Computed values

With HSE, we obtain for a (100)-oriented CrB-type YGe surface (6.4 Å film) a theoretical band gap E$_g$ of 0.00 eV. When bulk YGe (Cmcm) is measured, the band gap is 0 eV (metallic, no gap).